Computed values

ZnCoSi2O6 (C2/c)
functional: r²SCAN+U
rigidity modulus: 58 GPa
E-modulus: 147 GPa

IrW<sub>23</sub>N<sub>48</sub> (C222)
functional: r2SCAN
remark: the magnetic order is undecided
highest magnetic moment on any atom: 0.14 Bohr magnetons
volume magnetization μ<sub>0M</sub>: 0.01 T
abs(P(E<sub>F</sub>)): 63 %
E(lowest non-FM order) − E(FM): 0.0 meV per magnetic atom

Te<sub>7</sub>O<sub>6</sub>F<sub>30</sub> (R-3), Mn dopant on a Te site (Mn<sub>Te</sub>)
functional: r²SCAN+rVV10, against HSE06's band edges
donor level below the CBM: 3.70 eV
acceptor CTL w.r.t. VBM: 2.22 eV
deepest defect transition level, from the nearer of the VBM and CBM: 2.22 eV
peak emission energy E<sub>em</sub> of the defect: 1.91 eV
classical capture barrier: 1.42 eV

Na<sub>4</sub>TeO<sub>5</sub> (P-1)
functional: r²SCANh
ΔE<sub>f</sub>: -1.69 eV per atom

Zn2Al2S5 (P21)
functional: HSE06
calculated min. direct gap: 4.29 eV

Zr<sub>4</sub>RuTe<sub>4</sub> (I4/m)
functional: r2SCAN
V/N: 24.7 A^3/atom

Ba<sub>2</sub>PbO<sub>3</sub> (P2<sub>1</sub>/c)
functional: r2SCAN
ΔE<sub>f</sub>: -2.31 eV per atom

Tl2CuNbS4 (C2/c)
functional: r2SCAN
net magnetization: 0.00 μB/atom

beta-silicon nitride (P6<sub>3</sub>/m)
functional: HSE06
calculated band gap: 5.77 eV
measured: Si3N4 (amorphous): band gap 5.0 eV (approximate value)

rock-salt yttrium monosulfide, (100) slab
functional: r2SCAN
surface energy σ: 0.65 J/m2

Li<sub>2</sub>Mn<sub>5</sub>F<sub>12</sub> (C2/m)
functional: r²SCAN+U
B<sub>0</sub>: 93 GPa

Ag4TeSe5 (P-1)
functional: r2SCAN
calculated band gap: 0.25 eV

ordered Mg<sub>0.25</sub>Zn<sub>0.75</sub>Se (P-43m), Si dopant on a Se site (Si<sub>Se</sub>)
functional: r²SCAN, against HSE06's band edges
donor level below the CBM: 1.87 eV
acceptor CTL w.r.t. VBM: 1.35 eV
deepest defect transition level, from the nearer of the VBM and CBM: 1.28 eV

V<sub>6</sub>SiC<sub>3</sub> (P2<sub>1</sub>/m), (10-3) slab
functional: r2SCAN
surface energy σ: 2.39 J/m2

2H-VS2 (P63/mmc)
functional: r²SCAN+rVV10
ρ: 3.59 g/cm³
ΔE vs. competing phases: 14 meV/atom
atomisation energy per atom: 4.75 eV per atom

Ru2Pt (I4/mmm)
functional: r²SCAN+rVV10
V/N: 14.0 A^3/atom